r²SCAN gives K2HfO3 in Cmcm a volume of 17.7 Å³ per atom.

r²SCAN predicts that SnPt5Y10 in P4/nbm, no. 125 has a volume of 25.0 Å³ per atom.